DFT results

When the initial uptake of (1-ethyl-1,4-cyclohexadiene)(ethylbenzene)ruthenium after the inhibitor butanal (100 Pa; a full layer wherever it stays) on bare TiN(100) versus amorphous SiO2 with 4.1 OH per nm² (partial pressure of the precursor: 10 Pa) is calculated with transition-state theory on rev-vdW-DF2//r²SCAN+rVV10 (no better than guessing on published processes) (remark: this method missed its lab check on sticking probabilities; first steps on ideal surfaces, not a film's selectivity; one patch of a glass that a learned potential made; the limits are for a further step that takes 1 s or no time; the reference surface relaxed to a lower form; the slab has a lower form; this approach missed its lab check on selectivity; uptake on SiO2 is rough; uptake on TiN(100) may be too low), the lower limit of log10(uptake rate on TiN(100) / uptake rate on SiO2) at 150 °C is -62.9, the lower limit of log10(uptake rate on TiN(100) / uptake rate on SiO2) at 250 °C is -50.9, the lower limit of log10(uptake rate on TiN(100) / uptake rate on SiO2) at 350 °C is -42.6, the upper-bound log10 uptake-rate ratio TiN(100)/SiO2 at 150 °C is -56.8, the upper-bound log10 uptake-rate ratio TiN(100)/SiO2 at 250 °C is -43.1 and the upper-bound log10 uptake-rate ratio TiN(100)/SiO2 at 350 °C is -35.4.